Simulation summary

Calculations on RbF2 [I4/mmm] (+2% uniaxial strain along [100]) with DFT-HSE06 yield a density of states within about 0.2 eV of the Fermi level of 1.254 states/eV per atom and a mean Fermi velocity of 1.404 10⁵ m/s.

Calculations on Cd3MgS2Se2 [R3m] with DFT-PBEsol (remark: doubtful) yield a mean electronic relative permittivity of 6.311 and a long-wavelength refractive index (mean over directions) of 2.512.

Calculations on Co5IrTa2 [Amm2] with HISS yield a density of states within about 0.2 eV of the Fermi level of 0.289 states/eV per atom.

Calculations on NiRu5 [P-6m2] (external pressure of 20 GPa) with DFT-r2SCAN yield a change in volume of -5.437 %.